ωB97M-V//ωB97X-D3(BJ) predicts that the gas-phase dissociative ionization e⁻ + 1,4-C6H4F2 → C6H3F2⁺ (SMILES Fc1[c]cc(F)cc1) + H + 2 e⁻ (parent molecule: 1,4-difluorobenzene) has a reaction threshold energy from thermochemistry at 0 K of 14.04 eV.